Computed values

Hf5BN4 in I4/m by HSEsol => calculated band gap 0.00 eV